- monoclinic ZrO2, C_{O}–Y_{Zr} center, charge 0, spin 1/2, on the O site with 3 Zr at a mean 2.09 Å, about C1 symmetry, nucleus: Zr with 6 O at 2.09 to 2.31 Å and 1 C at 2.25 Å, 2.25 Å from the atom with the most spin: HSE (remark: the isotropic part is numerically unsure by about 3 MHz; the isotropic part lacks core polarization) isotropic component of the ⁹¹Zr hyperfine tensor 11.5 MHz